Calculated properties

| formula | symmetry | functional | bulk modulus [GPa] |
|---|---|---|---|
| V$_{8}$GaC$_{4}$ | C2/m, #12 | DFT (r2SCAN) | 216 |
| LaRhIr | Imma, #74 | DFT (r2SCAN) | 166 |